First-principles data

## Ge–H bond oxidation in Ge(OH)3-H by aqueous peracetic acid (PAA), multistep oxidation in 1 M etchant with 3 extra explicit solvent waters
ωB97M-V/SMD//B3LYP-D4 results
remark: this method missed its lab check
Gibbs energy of the reactant complex relative to the separated reactants (25 °C): 20.3 kJ/mol
Gibbs energy of the first transition state relative to the separated reactants (Ge-O forms and 2 H transfers, 25 °C): 64.7 kJ/mol
Gibbs energy of the intermediate relative to the separated reactants (adduct, 25 °C): 48.7 kJ/mol
Gibbs energy of the product complex relative to the separated reactants (25 °C): -362.9 kJ/mol

## attack by two HF(aq) on the SiN_x model cluster SiF3-NHSiH3 with rupture of the Si–N bond, microsolvated by 3 additional H2O, c(preassociated etchant) = 1 mol/L, associative path
ωB97M-V/SMD//B3LYP-D4 results
remark: this method missed its lab check
Gibbs energy of the reactant complex relative to the separated reactants (25 °C): 28.2 kJ/mol
Gibbs energy of the first transition state relative to the separated reactants (Si-F forms and H transfer, 25 °C): 30.3 kJ/mol
Gibbs energy of the first intermediate relative to the separated reactants (adduct, 25 °C): 7.8 kJ/mol
Gibbs energy of the second intermediate relative to the separated reactants (adduct, 25 °C): -20.6 kJ/mol
Gibbs energy of the third transition state relative to the separated reactants (Si-F forms and H transfer, 25 °C): -11.6 kJ/mol
Gibbs energy of the third intermediate relative to the separated reactants (adduct, 25 °C): -68.8 kJ/mol

## the aqueous cleavage of the Si-Si bond of SiH(OH)-Si on an edge of a ten-atom cage cut from silicon and capped with H, as on a (100) face (a cluster model of silicon) by OH⁻, 3 further explicit waters, etchant at 1 mol/L, associative path
r2SCAN-D4/SMD//B3LYP-D4 results
remark: this method missed its lab check
Gibbs energy of the reactant complex relative to the separated reactants (25 °C): -25.4 kJ/mol
Gibbs energy of the first transition state relative to the separated reactants (Si-O forms and H transfer, 25 °C): 34.7 kJ/mol
Gibbs energy of the first intermediate relative to the separated reactants (adduct, 25 °C): 1.4 kJ/mol
Gibbs energy of the second transition state relative to the separated reactants (Si-Si breaks, 25 °C): 17.3 kJ/mol
Gibbs energy of the second intermediate relative to the separated reactants (with the bond broken and a new group on the center, 25 °C): -24.6 kJ/mol
Gibbs energy of the third transition state relative to the separated reactants (H transfer, 25 °C): -22.1 kJ/mol

## Si–Si bond cleavage in the silicon cluster model SiH(SiH3)2-SiH3 by two HF molecules in aqueous solution, microsolvated by 3 additional H2O, c(preassociated etchant) = 1 mol/L, associative path
PBE0-D3(BJ)/SMD//B3LYP-D4 results
remark: this method missed its lab check
Gibbs energy of the reactant complex relative to the separated reactants (25 °C): 31.1 kJ/mol
Gibbs energy of the first transition state relative to the separated reactants (Si-F forms and 2 H transfers, 25 °C): 120.7 kJ/mol
Gibbs energy of the intermediate relative to the separated reactants (adduct, 25 °C): 103.7 kJ/mol
Gibbs energy of the second transition state relative to the separated reactants (Si-Si breaks and H transfer, 25 °C): 139.8 kJ/mol
Gibbs energy of the product complex relative to the separated reactants (25 °C): -6.3 kJ/mol

## tin-oxo resist model compound Sn(OH)3-OSn(OH)2CH3 undergoing Sn–O cleavage by H3PO4 in aqueous medium, explicit solvation by 3 further H2O, 1 mol dm⁻³ etchant, mechanism in which the metal first coordinates the new ligand
LC-ωPBE-D3(BJ)/SMD//B3LYP-D4 results
remark: this method missed its lab check; includes the metal's uptake of water; the metal may hold too few waters; forms with a further bridge, which can be much lower, were left out
Gibbs energy of the reactant complex relative to the separated reactants (25 °C): -34.5 kJ/mol
Gibbs energy of the first transition state relative to the separated reactants (Sn-O forms, 25 °C): -25.1 kJ/mol
Gibbs energy of the intermediate relative to the separated reactants (with the bond whole and a new group other than water on the metal, 25 °C): -86.9 kJ/mol
Gibbs energy of the product complex relative to the separated reactants (25 °C): -36.2 kJ/mol

## aq. H2O2 oxidation of SiH2(OH)-Ge(GeH3)3 (Si-Ge bond, SiGe cluster model), multistep oxidation in 1 M etchant with 3 extra explicit solvent waters
LC-ωPBE-D3(BJ)/SMD//B3LYP-D4 results
remark: this method missed its lab check
Gibbs energy of the reactant complex relative to the separated reactants (25 °C): 23.5 kJ/mol
Gibbs energy of the first intermediate relative to the separated reactants (adduct, 25 °C): 81.1 kJ/mol
Gibbs energy of the second intermediate relative to the separated reactants (adduct, 25 °C): 42.1 kJ/mol
Gibbs energy of the third transition state relative to the separated reactants (Ge-O forms, Si-Ge breaks, O-O breaks and H transfer, 25 °C): 105.5 kJ/mol
Gibbs energy of the product complex relative to the separated reactants (25 °C): -415.2 kJ/mol

## oxidation of the Si-Si bond in the silicon cluster model Si(OH)F2-SiH3 by H2O2 in aqueous solution, multistep oxidation in 1 M etchant with 3 extra explicit solvent waters
ωB97M-V/C-PCM//B3LYP-D4 results
remark: this method missed its lab check
Gibbs energy of the reactant complex relative to the separated reactants (25 °C): 19.3 kJ/mol
Gibbs energy of the intermediate relative to the separated reactants (adduct, 25 °C): 54.7 kJ/mol
Gibbs energy of the second transition state relative to the separated reactants (Si-O forms, Si-Si breaks, O-O breaks and H transfer, 25 °C): 83.2 kJ/mol
Gibbs energy of the product complex relative to the separated reactants (25 °C): -526.2 kJ/mol

## aqueous wet-etch step in which water breaks the Si-Br bond of the post-halogen-etch silicon model cluster Si(SiH3)3-Br, associative reaction in pure water with 3 more waters included explicitly
ωB97M-V/C-PCM//B3LYP-D4 results
remark: this method missed its lab check
Gibbs energy of the reactant complex relative to the separated reactants (25 °C): 21.8 kJ/mol
Gibbs energy of the intermediate relative to the separated reactants (adduct, 25 °C): 7.1 kJ/mol
Gibbs energy of the second transition state relative to the separated reactants (Si-Br breaks and H transfer, 25 °C): 13.8 kJ/mol
Gibbs energy of the product complex relative to the separated reactants (25 °C): 7.8 kJ/mol

## aqueous cleavage of the Si-O bond of Si(OH)2-O in the ring Si(OH)2O(Si(OH)2O)3 (a cluster model of SiO2) by OH⁻, 3 added explicit waters, c(etchant) = 1 mol/L, along the associative path
ωB97M-V/SMD//B3LYP-D4 results
remark: this method missed its lab check
Gibbs energy of the reactant complex relative to the separated reactants (25 °C): -50.5 kJ/mol
Gibbs energy of the first transition state relative to the separated reactants (Si-O forms and H transfer, 25 °C): -5.9 kJ/mol
Gibbs energy of the intermediate relative to the separated reactants (adduct, 25 °C): -13.3 kJ/mol
Gibbs energy of the second transition state relative to the separated reactants (Si-O breaks, 25 °C): 0.6 kJ/mol
Gibbs energy of the product complex relative to the separated reactants (25 °C): -35.5 kJ/mol

## the aqueous cleavage of the Ta-O bond of TaO(OH)2-OTaO(OH)2 (a cluster model of Ta2O5) by H2PO4⁻, 3 further explicit waters, etchant at 1 mol/L, a path on which the metal first binds the new group
LC-ωPBE-D3(BJ)/SMD//B3LYP-D4 results
remark: this method missed its lab check; includes the metal's uptake of water; the metal may hold too few waters; forms with a further bridge, which can be much lower, were left out
Gibbs energy of the reactant complex relative to the separated reactants (25 °C): -54.1 kJ/mol
Gibbs energy of the first transition state relative to the separated reactants (Ta-O forms, 25 °C): -38.6 kJ/mol
Gibbs energy of the first intermediate relative to the separated reactants (with the bond whole and a new group other than water on the metal, 25 °C): -101.0 kJ/mol
Gibbs energy of the second transition state relative to the separated reactants (H transfer, 25 °C): -68.9 kJ/mol
Gibbs energy of the second intermediate relative to the separated reactants (with the bond whole and a new group other than water on the metal, 25 °C): -76.8 kJ/mol
Gibbs energy of the product complex relative to the separated reactants (25 °C): -45.4 kJ/mol

## splitting of the germanium–hydrogen bond of GeH(SiH3)F–H (a cluster mimicking SiGe) by HF dissolved in water, 3 added explicit waters, c(etchant) = 1 mol/L, along the associative path
LC-ωPBE-D3(BJ)/SMD//B3LYP-D4 results
remark: this method missed its lab check
Gibbs energy of the reactant complex relative to the separated reactants (25 °C): 24.3 kJ/mol
Gibbs energy of the intermediate relative to the separated reactants (adduct, 25 °C): 42.6 kJ/mol
Gibbs energy of the second transition state relative to the separated reactants (Ge-H breaks and 2 H transfers, 25 °C): 128.7 kJ/mol
Gibbs energy of the product complex relative to the separated reactants (25 °C): 4.2 kJ/mol

## aqueous oxidation of the Si-H bond of Si(OSiH3)3-H (a cluster model of silicon's native oxide) by H2O2 with H3O⁺, 3 extra waters included explicitly, relative to the preassociated etchant at 1 M, multistep oxidation path
ωB97M-V/C-PCM//B3LYP-D4 results
remark: this method missed its lab check
Gibbs energy of the reactant complex relative to the separated reactants (25 °C): 26.5 kJ/mol
Gibbs energy of the first transition state relative to the separated reactants (Si-O forms and 2 H transfers, 25 °C): 91.5 kJ/mol
Gibbs energy of the intermediate relative to the separated reactants (adduct, 25 °C): 76.0 kJ/mol
Gibbs energy of the second transition state relative to the separated reactants (H-O forms, Si-H breaks, O-O breaks and 2 H transfers, 25 °C): 123.8 kJ/mol
Gibbs energy of the product complex relative to the separated reactants (25 °C): -440.6 kJ/mol

## the aqueous oxidation of the Si-H bond of SiH(GeH3)F-H (a cluster model of SiGe) by HO2⁻, 3 further explicit waters, etchant at 1 mol/L, multistep oxidation
ωB97M-V/C-PCM//B3LYP-D4 results
remark: this method missed its lab check
Gibbs energy of the reactant complex relative to the separated reactants (25 °C): 28.1 kJ/mol
Gibbs energy of the intermediate relative to the separated reactants (adduct, 25 °C): -46.4 kJ/mol
Gibbs energy of the product complex relative to the separated reactants (25 °C): -463.1 kJ/mol

## F⁻-induced scission of the Hf–O bond of HfF3-OSi(OH)3 (a model cluster for Hf silicate) in water, explicit solvation by 3 further H2O, 1 mol dm⁻³ etchant, mechanism in which the metal first coordinates the new ligand
PBE0-D3(BJ)/SMD//B3LYP-D4 results
remark: this method missed its lab check; includes the metal's uptake of water; the metal may hold too few waters; forms with a further bridge, which can be much lower, were left out
Gibbs energy of the reactant complex relative to the separated reactants (25 °C): -86.2 kJ/mol
Gibbs energy of the first transition state relative to the separated reactants (Hf-F forms, 25 °C): -45.9 kJ/mol
Gibbs energy of the first intermediate relative to the separated reactants (with the bond whole and a new group other than water on the metal, 25 °C): -107.8 kJ/mol
Gibbs energy of the second transition state relative to the separated reactants (2 H transfers, 25 °C): -77.4 kJ/mol
Gibbs energy of the second intermediate relative to the separated reactants (with the bond whole and a new group other than water on the metal, 25 °C): -81.8 kJ/mol
Gibbs energy of the product complex relative to the separated reactants (25 °C): -88.2 kJ/mol

## the aqueous cleavage of the Si-C bond of Si(OH)2-CH2 in the ring Si(OH)2CH2(SiH2CH2)2 (a cluster model of SiC or SiCO) by F⁻, 3 further explicit waters, etchant at 1 mol/L, associative path
r2SCAN-D4/SMD//B3LYP-D4 results
remark: this method missed its lab check
Gibbs energy of the reactant complex relative to the separated reactants (25 °C): 15.6 kJ/mol
Gibbs energy of the first transition state relative to the separated reactants (Si-F forms, 25 °C): 66.9 kJ/mol
Gibbs energy of the intermediate relative to the separated reactants (adduct, 25 °C): 58.5 kJ/mol
Gibbs energy of the second transition state relative to the separated reactants (Si-C breaks and H transfer, 25 °C): 136.9 kJ/mol
Gibbs energy of the product complex relative to the separated reactants (25 °C): -61.4 kJ/mol

## aqueous cleavage of the Si-Si bond of Si(SiH3)(NH2)(OH)-SiH3 (a cluster model of silicon with nitrogen) by water, associative reaction in pure water with 3 more waters included explicitly
ωB97M-V/SMD//B3LYP-D4 results
remark: this method missed its lab check
Gibbs energy of the reactant complex relative to the separated reactants (25 °C): 15.8 kJ/mol
Gibbs energy of the first transition state relative to the separated reactants (Si-O forms and 2 H transfers, 25 °C): 72.7 kJ/mol
Gibbs energy of the intermediate relative to the separated reactants (adduct, 25 °C): 1.2 kJ/mol
Gibbs energy of the second transition state relative to the separated reactants (Si-Si breaks and H transfer, 25 °C): 48.2 kJ/mol
Gibbs energy of the product complex relative to the separated reactants (25 °C): -109.6 kJ/mol